First-principles data

CsTl2F3 (P21/m) by r2SCAN+rVV10 → magnetic moment 0.00 μ_B/atom
tetragonal MgAs₄ (P4₁2₁2, tetragonal) by r2SCAN meta-GGA → magnetic moment 0.00 μ_B/atom
orthorhombic CdSeO₄ (Cmcm, orthorhombic) by r2SCAN meta-GGA → magnetic moment 0.00 μ_B/atom
monoclinic InLuI₄ (P2/c, monoclinic) by r2SCAN meta-GGA → magnetic moment 0.00 μ_B/atom
orthorhombic InLiO₂ (Pna2₁, orthorhombic) by r2SCAN+rVV10 → magnetic moment 0.00 μ_B/atom
tetragonal Be₃Ir₂Rh₂ (I4/mmm, tetragonal) by r2SCAN meta-GGA → magnetic moment 0.00 μ_B/atom
tetragonal BiPbPdAc (P4/nmm, tetragonal) by r2SCAN meta-GGA → magnetic moment 0.00 μ_B/atom
rhombohedral Al₂MgO₄ (R3̄m, rhombohedral) by r2SCAN meta-GGA → magnetic moment 0.00 μ_B/atom
monoclinic Ni₅Mn (P2/m, monoclinic) by r2SCAN meta-GGA → magnetic moment 1.22 μ_B/atom
rhombohedral ordered Zr₀.₅Ti₀.₅C (R3̄m, rhombohedral) by r2SCAN meta-GGA → magnetic moment 0.00 μ_B/atom
orthorhombic NiGe₂ (Cmce, orthorhombic) by DFT (PBEsol) → magnetic moment 0.00 μ_B/atom
hexagonal NbTiB₄ (P6/mmm, hexagonal) by r2SCAN meta-GGA → magnetic moment 0.00 μ_B/atom
orthorhombic CrTaSi (Pnma, orthorhombic) by r2SCAN meta-GGA → magnetic moment 0.00 μ_B/atom
TlAlF6 (R-3) by optB86b-vdW → magnetic moment 0.00 μ_B/atom
orthorhombic Al₂LuGdO₆ (Pmn2₁, orthorhombic) by r2SCAN meta-GGA (remark: the magnetic order is undecided) → magnetic moment 0.70 μ_B/atom
rhombohedral ScBH (R3̄m, rhombohedral) by r2SCAN meta-GGA → magnetic moment 0.00 μ_B/atom